| Crystal | Case | Theory | Remark | ¹¹⁵In quadrupolar coupling constant C_Q [MHz] |
|---|---|---|---|---|
| amorphous InGaZnO₄ | In atom (bonded to 6 O; 3.68 Å from the defect) at an O vacancy holding two H (charge +2; as one H on metal and a hydroxyl; the missing O was bonded to 2 Ga and 1 Zn; nearest metals Ga at 2.0 Å, Zn at 2.1 Å, Ga at 2.5 Å, Ga at 3.1 Å and In at 3.4 Å) | HSE06 on r2SCAN geometries | such values missed their lab check, which had only other elements; a learned potential made the glass | 219 |